Task: estimate the r²SCAN result for Si2CGe (R3m) (remark: doubtful: it includes the strain energy of another functional's geometry).
Answer: E_form 0.4 eV/atom

Q: What does PET-OMAD-S (machine-learned potential) give for Hf2MoNb2N5 (I4mm, tetragonal)?
A: The E_form is -1.3 eV/atom.

Task: estimate the r²SCAN result for In7GaGeSe7 (P3m1) (remark: doubtful: it includes the strain energy of another functional's geometry).
Answer: E_form -0.5 eV/atom

Task: estimate the LDA result for Y2CdP2Br2 (R3m, rhombohedral).
Answer: E_form -1.3 eV/atom

Q: What does LDA give for In3AlO6 (R3) (remark: doubtful: it includes the strain energy of another functional's geometry)?
A: The E_form is -2.2 eV/atom.

Q: What does PET-MAD-S 1.6 (machine-learned potential) give for Rh2InGe3 (Fmm2, orthorhombic)?
A: The E_form is -0.3 eV/atom.

Q: What does SevenNet-0 (machine-learned potential) give for SnSiC2 (R3m, rhombohedral)?
A: The E_form is 0.4 eV/atom.

Q: What does GGA-PBE give for BaSr2MgSi2O8 (P-3m1, trigonal)?
A: The E_form is -3.0 eV/atom.

Task: estimate the vdW-DF2 result for TiMoCN (P3m1, trigonal) (remark: doubtful: it includes the strain energy of another functional's geometry).
Answer: E_form -0.7 eV/atom

Q: What does LDA give for InGaP2 (P3m1, trigonal)?
A: The E_form is -0.3 eV/atom.

Task: estimate the SevenNet-l3i5 (machine-learned potential) result for CaPbF4 (R-3m, rhombohedral).
Answer: E_form -3.2 eV/atom

Q: What does LDA give for a nanosheet of ZrVSe2Te2?
A: The E_form is -0.7 eV/atom.

Task: estimate the GGA-PBE result for K2RbSbCl6 (Fm-3m, cubic).
Answer: E_form -1.5 eV/atom

Task: estimate the AM05 result for Ni3Au3Sn2 (R-3m) (remark: doubtful: it includes the strain energy of another functional's geometry).
Answer: E_form 0.0 eV/atom

Task: estimate the LAK result for HfMoCSi (R3m, rhombohedral) (remark: doubtful: it includes the strain energy of another functional's geometry).
Answer: E_form -0.3 eV/atom

Q: What does SevenNet-l3i5 (machine-learned potential) give for ScTaO4 (Pmn21, orthorhombic)?
A: The E_form is -3.1 eV/atom.

Task: estimate the PW91 result for KNaFeF4 (Amm2, orthorhombic) (remark: doubtful: it includes the strain energy of another functional's geometry).
Answer: E_form -2.6 eV/atom

Task: estimate the GGA-PBEsol result for cubic perovskite NiAgF3 (remark: doubtful).
Answer: E_form -1.2 eV/atom

Task: estimate the PET-OMat-S (machine-learned potential) result for a sheet of InCl3.
Answer: E_form -1.3 eV/atom

Q: What does PBE+D3(BJ) give for VSnS3Se (P3m1)?
A: The E_form is -0.6 eV/atom.

Q: What does GGA-PBE give for CoPd (Imma, orthorhombic)?
A: The E_form is 0.1 eV/atom.

Task: estimate the GGA-PBE result for MgMnSeTe (Pm, monoclinic) (remark: doubtful: it includes the strain energy of another functional's geometry).
Answer: E_form -0.6 eV/atom

Task: estimate the SevenNet-0 (machine-learned potential) result for W3GeSi5 (Fmm2, orthorhombic).
Answer: E_form -0.3 eV/atom

Q: What does r²SCAN give for Hg3P2 (Ia-3, cubic)?
A: The E_form is 0.2 eV/atom.